Simulation summary

We ran DFT (PBEsol) on Cr₂Te₃Se (P2₁, monoclinic) and found that its bulk modulus is 72 GPa.
When In₃GaAl₂P₆ (P3m1, trigonal) is calculated with TASK, the mean electron effective mass is 0.20 electron masses.
When CdS (cadmium sulfide) (R3m, rhombohedral) is calculated with hybrid DFT (HSE06), the computed band gap is 2.18 eV. Experimentally, CdS (wurtzite, P63mc) has a band gap of 2.5 eV.
We ran GFN1-xTB (tight binding) on GaAl₃P₂As₂ (Pmm2, orthorhombic) (at 1.5 GPa) and found that its volume is 21.4 Å³ per atom.
We ran BEEF-vdW on Ta₆C₅ (C2/m, monoclinic) (+1% biaxial strain in the (001) plane) and found that its density of states within about 0.4 eV of the Fermi level is 0.329 states/eV per atom, its energy relative to the unstrained cell is 3.766 meV/atom and its mean in-plane stress, positive in tension is 4.930 GPa.
When OsGa₃ (P4₂/mnm, tetragonal) (-1.2% biaxial strain in the (001) plane) is calculated with DFT (PBEsol), the energy relative to the unstrained cell is 3.741 meV/atom and the mean in-plane stress, positive in tension is -2.883 GPa.
We ran PET-OMAD-S (machine-learned potential) on SrAgSCl (P4/nmm) and found that its shear modulus (Hill average) is 16.92 GPa, its Young's modulus (Hill average) is 45.25 GPa, its elastic constant C11 is 75.64 GPa, its elastic constant C12 is 29.98 GPa, its elastic constant C13 is 36.66 GPa and its elastic constant C33 is 59.84 GPa.
We ran DFT (r2SCAN) on Sr₂CaO₃ (P-3m1, trigonal) (+0.5% biaxial strain in the (0001) plane) and found that its lowest optical phonon at the zone centre (negative if imaginary) is 100.3 cm⁻¹, its mean lattice thermal conductivity at 300 K is 7.648 W/(m K), its lattice thermal conductivity across the c axis at 300 K is 7.696 W/(m K), its lattice thermal conductivity along the c axis at 300 K is 7.552 W/(m K) and its mean lattice thermal conductivity at 300 K with a single isotope of each element is 7.678 W/(m K).
We ran r²SCAN+D3(BJ)-ATM on FrGaO₂ (I-42d, tetragonal) (-2.4% biaxial strain in the (001) plane) and found that its computed smallest direct gap is 3.693 eV.
We ran DFT (r2SCAN) on BaZnO₂ (barium zincate) (Cmcm, orthorhombic) (+3% biaxial strain in the (010) plane, other dimensions held) and found that its energy relative to the unstrained cell is 17.57 meV/atom and its mean in-plane stress, positive in tension is 5.938 GPa.
We ran mBJ on HfSnO₄ (Pmmm, orthorhombic) and found that its computed band gap is 3.84 eV.
We ran DFT (r2SCAN) on KCuSe (Cmcm) and found that its static dielectric constant is 5.6.